DFT results

HSE06 run on K3Na9BiNb3O16 in R3m, rhombohedral finished: computed smallest valence-to-conduction band separation at the same k-point = 4.06 eV
PBEsol run on HfGe in Fm-3m, cubic, compare: mixture finished: V_PBEsol = 19.35 A^3/atom, PBEsol formation energy = -0.646 eV per atom